half-Heusler SnAuLu; vdW-DF-C09; density of states within about 0.2 eV of the Fermi level: 0.080 states/eV per atom
MgTa2O6 [P42/mnm], (001) surface, 9.2 Å film; PBEsol; surface energy: 2.13 J/m2